Computed values

| crystal | space group | functional | average atomic basin volume of rhodium from Bader analysis [Å^3] | average atomic basin volume of aluminum from Bader analysis [Å^3] |
|---|---|---|---|---|
| Al4 Rh1 | C2/c | r²SCAN | 36.3 | 10.9 |